Calculated properties

compound  symmetry  case  theory  remark  result
tetragonal Zn2SnSe4  P-42m, #111  neutral Zn vacancy defect, 28-atom cell  DFT (r2SCAN)  -  M_tot per cell 2 μ_B; largest local magnetic moment (spin contribution) 0.318 μ_B
monoclinic Nb2WSi3Ge3  C2, #5  -  hybrid DFT (HSE06)  -  formation energy -0.35 eV/atom
rhombohedral ordered In0.2Ga0.8P0.2Sb0.8  R3m, #160  neutral P-on-Sb antisite defect (site 3 of 4), 30-atom cell  DFT (PBEsol)  doubtful: it relaxed to a cell whose proportions differ from the given one's by over 8%  density of states within about 0.4 eV of the Fermi energy 0.085 states/eV per atom
orthorhombic Ga4NPAs2  Amm2, #38  -  DFT (r2SCAN)  -  calculated E_LUMO − E_HOMO 0.000 eV
Mg2GeSiN4  Pmn21  (110) surface, 8.4 Å film  hybrid DFT (HSE06)  -  calculated E_gap 2.99 eV
monoclinic La2YSc  Cm, #8  -  DFT-LDA  -  density of states within about 0.4 eV of the Fermi energy 1.388 states/eV per atom
cubic ScTaFe4  F-43m, #216  neutral Fe-on-Sc antisite defect, 24-atom cell  DFT (r2SCAN)  -  average outward breathing displacement of the defect's nearest neighbours -0.038 Å; greatest distance moved by any host atom 0.102 Å
monoclinic PbBiO2Cl  P21/m, #11  As substitutional on Bi, 1 in 8  hybrid DFT (HSE06)  -  substitutional energy 0.51 eV
hexagonal Sc3Co2In4  P-6, #174  Fe substitutional on Co (6-fold site), 1 in 6  hybrid DFT (HSE06)  doubtful: it includes the strain energy of another functional's geometry  substitutional energy 0.49 eV
Ca5ZnO6  C2/m  (010) surface, 14.9 Å film  DFT-LDA  -  ionization potential (IP) 3.79 eV
triclinic ordered Al0.25Ga0.75Te0.5Se0.5  P1, #1  -  rev-vdW-DF2  -  volume 27.9 Å³ per atom
trigonal RuRhCoAl (11-20) surface  P3m1, #156  5.4 Å film  PET-OMat-S (machine-learned potential)  -  surface energy γ 2.13 J m⁻²